First-principles data

[r²SCAN shifted to the HSE06 gap] Na2CaGe (space group Pmmn, orthorhombic): calculated absorption edge offset above E_g = 0.35 eV, direct absorption onset at α = 10 μm⁻¹ = 1.11 eV, α at 589 nm (direct transitions only) = 57 per μm, maximum theoretical PV efficiency for a 0.5-micrometer-thick absorber (direct absorption only) = 0.4 %
[r²SCAN] ZrNb2Ru5B2 (space group Cmmm, orthorhombic): number of 4d electrons per zirconium atom in filled states = 2.8, E_F-referenced center of mass of the occupied Zr 4d partial DOS = -2.78 eV, number of 4d electrons per niobium atom in filled states = 4.0, E_F-referenced center of mass of the occupied Nb 4d partial DOS = -3.01 eV, number of 4d electrons per ruthenium atom in filled states = 7.2, E_F-referenced center of mass of the occupied Ru 4d partial DOS = -3.04 eV
[r²SCAN] Ta6MnRu5 (space group Immm, orthorhombic): ρλ figure of merit along the worst transport axis = 29.4 ×10⁻¹⁶ Ω m²
[r²SCAN] Zr5Sn3 (space group P63/mcm): interband part of Im ε(ω) at a photon energy of 3 eV = 12, interband part of Im ε(ω) at a photon energy of 5 eV = 11
[r²SCAN+rVV10] C20H18N2O2S2 (space group P-1, triclinic): number of 2p electrons per nitrogen atom in filled states = 3.5, centre of gravity of the occupied N 2p states with respect to the top of the valence band = -6.54 eV, number of 3p electrons per sulfur atom in filled states = 3.8, centre of gravity of the occupied S 3p states with respect to the top of the valence band = -3.29 eV
[r²SCAN] BaYPd2Ga2 (space group P-3m1, trigonal): ρλ figure of merit along the worst transport axis = 35.0 ×10⁻¹⁶ Ω m²
[r²SCAN] Sc3AuN (space group C2/c, monoclinic): interband part of Im ε(ω) at a photon energy of 3 eV = 9.3, interband part of Im ε(ω) at a photon energy of 5 eV = 8.6
[r²SCAN+rVV10] CsDyCdTe3 (space group Cmcm, orthorhombic): mean Bader effective charge Q_B of Cs = 0.78 e, mean Bader effective charge Q_B of Dy = 1.80 e, mean Bader effective charge Q_B of Cd = 0.48 e, mean Bader effective charge Q_B of Te = -1.02 e
[r²SCAN] Cu4TeSe2S (space group I-4): ρλ figure of merit along the worst transport axis = 15.2 ×10⁻¹⁶ Ω m²
[r²SCAN] Mg2Co3Sb (space group R-3m, rhombohedral): Mg-site V_zz = -0.83 ×10²¹ V/m², EFG asymmetry parameter η at the Mg site = 0.00, abs(C_Q) for Mg = 4.00 MHz, maximum magnesium nuclear quadrupole resonance (NQR) frequency = 1.20 MHz, Co-site V_zz = -2.93 ×10²¹ V/m², EFG asymmetry parameter η at the Co site = 0.60
[HSE06] K2SrCr2O8 (space group R-3m, rhombohedral): calculated E_g^dir = 4.46 eV, calculated fundamental gap including spin–orbit effects = 4.29 eV
[r²SCAN+rVV10] C8H18F6O6P2S2 (space group R-3m, rhombohedral): effective mass of holes in the a–b plane = 22 m0